DFT results

With WC, we obtain for hcp Ir a D(E) averaged from about 0.4 eV below to about 0.4 eV above E_F of 1.180 states/eV per atom. With RPBE, we obtain for trigonal In2MnAlO6 [P-3m1] (superlattice period 2 + 2) a D(E) averaged from about 0.4 eV below to about 0.4 eV above E_F of 0.088 states/eV per atom, a spin polarisation near the Fermi level of 0.63 % and a maximum local spin moment of 3.382 μ_B. With GGA-PBEsol, we obtain for trigonal Mg2LiAu [P-3m1] (superlattice period 3 + 3) a D(E) averaged from about 0.4 eV below to about 0.4 eV above E_F of 0.314 states/eV per atom. With RPBE, we obtain for tetragonal NiPtFe2 [P4/mmm] (superlattice period 1 + 1) a D(E) averaged from about 0.4 eV below to about 0.4 eV above E_F of 0.784 states/eV per atom, a spin polarisation near the Fermi level of -52.32 % and a maximum local spin moment of 2.798 μ_B.